Calculated properties

According to r2SCAN meta-GGA, MgZnO2 (Pmc21) with In on 12.5% of the Mg sites (2.6×10²¹ cm⁻³) (ordered alloy, periodic array of neutral dopants, at the undoped r2SCAN lattice) (remark: the same calculation in HSE06 missed its lab check) has a spin-orbit-induced relative change in m*_opt of the undoped host at equivalent rigid-band electron doping of 0.0 %. At the r2SCAN meta-GGA level, hexagonal ZnO (P63mc) with P substituting for 2.78% of the Zn atoms (1.2×10²¹ cm⁻³) (periodic array of neutral dopants, at the undoped r2SCAN lattice, site symmetry m) (remark: the same calculation in HSE06 missed its lab check; another form is close in energy, and other methods may prefer it) shows a spin-orbit-induced relative change in m*_opt of the undoped host at equivalent rigid-band electron doping of 0.0 %. According to r2SCAN on r2SCAN+rVV10 geometries, 2H-WSe2 (P63/mmc) with Br on 2.08% of the Se sites (6.7×10²⁰ cm⁻³) (bulk layered crystal, periodic array of neutral dopants, at the undoped r2SCAN+rVV10 lattice) (remark: the same calculation in HSE06 missed its lab check) has a spin-orbit-induced relative change in m*_opt of the undoped host at equivalent rigid-band electron doping of 4 %. At the r2SCAN meta-GGA level, F-43m AlAs containing 6.8×10²⁰ cm⁻³ of Be_Al defects (3.12% of Al sites) (neutral dopants on a regular lattice, r2SCAN cell of the dopant-free crystal) (remark: the same calculation in HSE06 missed its lab check) shows a spin-orbit-induced change in the Drude effective mass of the dopant-free host with the same number of holes in rigid bands of 25 %. According to r2SCAN meta-GGA, Cl_Se-doped wurtzite CdSe (P63mc, 2.78% of Se sites, 4.9×10²⁰ cm⁻³) (r2SCAN+rVV10-optimized lattice of the undoped material, ordered uncharged dopants) (remark: the same calculation in HSE06 missed its lab check) has a spin-orbit-induced relative change in m*_opt of the undoped host at equivalent rigid-band electron doping of 0.0 %. According to r2SCAN meta-GGA, cubic SrTiO3 (Pm-3m) with La on 3.7% of the Sr sites (6.2×10²⁰ cm⁻³) (periodic array of neutral dopants, at the undoped r2SCAN lattice) (remark: the same calculation in HSE06 missed its lab check; forms that distort the whole host were lower) has a spin-orbit-induced relative change in m*_opt of the undoped host at equivalent rigid-band electron doping of 2 %. According to r2SCAN on r2SCAN+rVV10 geometries, 2H-WSe2 (P63/mmc) substitutionally doped with chlorine to 5.0×10²⁰ cm⁻³ (1.56% of the selenium sites) (layered bulk crystal, periodically repeated neutral dopants, lattice parameters fixed at the undoped r2SCAN+rVV10 values) (remark: the same calculation in HSE06 missed its lab check) has a spin-orbit-induced relative change in m*_opt of the undoped host at equivalent rigid-band electron doping of 2 %.